With r2SCAN+U, we obtain for BaMnAlF7 in C2/c, no. 15 a mean Bader basin volume (Ba) of 23.2 Å³, a mean Bader basin volume (Mn) of 10.0 Å³, a mean Bader basin volume (Al) of 3.0 Å³ and a mean Bader basin volume (F) of 13.3 Å³.
Calculations on ZrTi2Co2 in Cmc2_1, no. 36 with r²SCAN yield a mean Bader basin volume (Zr) of 15.4 Å³, a mean Bader basin volume (Ti) of 11.2 Å³ and a mean Bader basin volume (Co) of 20.1 Å³.
With r²SCAN, we obtain for Ca3Ga4Ge6 in C2/m, no. 12 a mean Bader basin volume (Ca) of 14.3 Å³, a mean Bader basin volume (Ga) of 19.7 Å³ and a mean Bader basin volume (Ge) of 25.8 Å³.
Calculations on K2Mg3GeAs4 in C222, no. 21 with r2SCAN+rVV10 yield a mean Bader basin volume (K) of 23.2 Å³, a mean Bader basin volume (Mg) of 6.7 Å³, a mean Bader basin volume (Ge) of 19.6 Å³ and a mean Bader basin volume (As) of 43.1 Å³.
With r²SCAN, we obtain for BaLaAl2Ge in Cmcm, no. 63 a mean Bader basin volume (Ba) of 31.8 Å³, a mean Bader basin volume (La) of 25.4 Å³, a mean Bader basin volume (Al) of 22.8 Å³ and a mean Bader basin volume (Ge) of 39.1 Å³.
With r²SCAN, we obtain for V4MnSi3 in I4/mcm, no. 140 a mean Bader basin volume (V) of 10.4 Å³, a mean Bader basin volume (Mn) of 11.4 Å³ and a mean Bader basin volume (Si) of 16.1 Å³.
Calculations on Sc3FeGa3Sn2 in P-62m, no. 189 with r²SCAN yield a mean Bader basin volume (Sc) of 12.3 Å³, a mean Bader basin volume (Fe) of 16.6 Å³, a mean Bader basin volume (Ga) of 18.8 Å³ and a mean Bader basin volume (Sn) of 31.7 Å³.
With r²SCAN, we obtain for Rb3RhO3 in Cmcm, no. 63 a mean Bader basin volume (Rb) of 26.3 Å³, a mean Bader basin volume (Rh) of 22.2 Å³ and a mean Bader basin volume (O) of 17.8 Å³.